Simulation summary

Q: What does PBEsol on HSE06 geometries give for a complex of nitrogen on the oxygen site and a copper interstitial (N_O–Cuᵢ) in alpha-quartz SiO₂ in P3₂21, #154 (charge +2, spin 1, about C1 symmetry, nucleus: Cu with 1 N at 1.85 Å and 2 O at 1.91 to 2.21 Å, part of the defect, 1.85 Å from the atom with the most spin) (remark: not checked against measurements)?
A: The e²Qq/h for ⁶³Cu is -24.5 MHz.

Task: estimate the r2SCAN on HSE06 geometries result for Cu on Ti's site in rutile TiO2 in P42/mnm (charge -1, spin 1, about D2h symmetry, nucleus: Cu with 6 O at 1.99 Å, part of the defect and with the most spin) (remark: not checked against measurements).
Answer: e²Qq/h for ⁶³Cu -14.3 MHz

Q: What does r2SCAN on HSE06 geometries give for copper on the aluminum site (Cu_Al) in alpha-Al₂O₃ (charge +1, spin 1/2, about C1 symmetry, nucleus: Cu with 6 O at 1.86 to 1.99 Å, part of the defect and with the most spin) (remark: not checked against measurements)?
A: The e²Qq/h for ⁶³Cu is -50.6 MHz.